Computed values

H/Si(100)-(2×1) with H-Si-Si-H dimers, etch step (*Si)2(*SiH)Si• + C2F6(g) → (*Si)2(*SiH)SiF + CF3(CF2)(g) (the dangling bond taking F from C2F6), 1.18 nm² surface cell | r2SCAN+rVV10 | μ<sub>⊥</sub>(TS) − μ<sub>⊥</sub>(initial surface) per cell, positive toward the vacuum 0.10 e Å | Hirshfeld (stockholder) charge of the reacting silicon atom in the activated complex 0.08 e | Hirshfeld (stockholder) charge of the reacting fluorine atom in the activated complex -0.16 e | Hirshfeld (stockholder) charge of the reacting carbon atom in the activated complex 0.23 e | Δμ per cell along the outward normal (final minus initial surface, any gaseous product removed) -0.12 e Å
amorphous Si2N2O with 1.7 NH2, 3.4 OH and 3.4 NH per nm², etch step (*N)(*O)2Si(OH) + H2O(g) → (*O)2Si(OH)2 + *NH (H2O breaking the Si-N back bond, with a neighbouring group of the surface as the proton's relay), at the Si that starts bonded to O at 1.62, O at 1.63, O at 1.63 and N at 1.71 Å, whose 1.71 Å bond breaks, 1.18 nm² cell | r2SCAN+rVV10 (remark: its edge-sharing tetrahedra may be unusually reactive; one patch of a glass that a learned potential made; one site of one small amorphous model; the surface is metastable, as it has a lower form) | change in the slab's outward dipole per simulation cell from the unreacted surface to the products before desorption -0.06 e Å
α-cristobalite SiO2(101) with 4.9 single silanols per nm², etch step (*NH)Si(CH3)3 + HCl(g) → *NH2 + SiCl(CH3)3(g) (HCl breaking the last Si-N back bond), 1.63 nm² cell | r2SCAN+rVV10 | Δμ per cell along the outward normal (final minus initial surface, any gaseous product removed) -0.05 e Å
slab of Si<sub>0.5</sub>Ge<sub>0.5</sub>(100) with OH and H bonded to the Si and Ge atoms of each dimer, respectively, on alternating sides of the row, etch step (*Ge)2(*GeH)Si(OH) + H2O(g) → (*Ge)2Si(OH)2 + *GeH2 (H2O breaking the Si-Ge dimer bond), 1.22 nm² slab cell, reaction at the Si with starting bonds of 1.66 Å to O and 2.39, 2.39 and 2.46 Å to Ge, of which the 2.46 Å one is cleaved | r2SCAN+rVV10 (remark: one random arrangement of the alloy) | μ<sub>⊥</sub>(TS) − μ<sub>⊥</sub>(initial surface) per cell, positive toward the vacuum 0.14 e Å | Hirshfeld (stockholder) charge of the reacting germanium atom in the activated complex -0.05 e | Hirshfeld (stockholder) charge of the reacting silicon atom in the activated complex 0.25 e | Hirshfeld (stockholder) charge of the reacting oxygen atom in the activated complex -0.13 e | Hirshfeld (stockholder) charge of the reacting hydrogen atom in the activated complex 0.14 e | change in the slab's outward dipole per simulation cell from the unreacted surface to the products before desorption -0.10 e Å
hydroxylated α-Al<sub>2</sub>O<sub>3</sub>(0001) (15.3 bridging OH nm⁻²), reaction O-H* + Si(NCO)4 → O-Si(NCO)3* + HNCO (first ligand exchange), 1.37 nm² supercell | r2SCAN+rVV10 | reaction-induced change in the cell's outward surface dipole, with any gaseous byproduct removed, relative to the surface before the step -0.58 e Å
amorphous Ta<sub>2</sub>O<sub>5</sub> slab terminated with OH at an areal density of 4.7 nm⁻², etch step *Ta + *OH + HF(g) + H2O(g) → *Ta-F + H2O(g) + H2O(g) (HF turning OH into H2O, with H2O as the proton's relay), at a site with one Ta that starts bonded to O at 1.88, O at 1.89, O at 1.90, O at 1.91 and O at 2.05 Å, 1.27 nm² cell | r2SCAN+rVV10 (remark: one patch of a glass that a learned potential made; the surface is metastable, as it has a lower form) | Δμ per cell along the outward normal (final minus initial surface, any gaseous product removed) -0.29 e Å
H-terminated Ge(110) (one H per surface Ge atom), etch step (*Ge)(*GeH)2GeF + HF(g) + H2O(g) → (*GeH)2GeF2 + *GeH + H2O(g) (HF breaking the Ge-Ge back bond, with H2O as the proton's relay), 1.36 nm² surface cell | r2SCAN+rVV10 | Δμ per cell along the outward normal (final minus initial surface, any gaseous product removed) -0.27 e Å
(10-10) face of AlN with one F adsorbed on each topmost Al site and one H on each topmost N site, etch step *NH + HI(g) → I (on 1 Al) + *NH-H (HI splitting its H-I bond), 0.93 nm² surface cell | r2SCAN+rVV10 | change in the slab's outward dipole per simulation cell from the unreacted surface to the products before desorption -0.08 e Å
clean InP(110), reaction SbH3(g) → SbH2* + H* (dissociative adsorption; SbH2 goes to the In atom and H to the P atom) at two bonded surface atoms (bare In and bare P), 1.47 nm² cell | r2SCAN+rVV10 | change in the slab's outward dipole per supercell on going from the initial surface to the saddle point 0.14 e Å | Δμ (outward, per cell), adsorbed products minus pre-step surface -0.01 e Å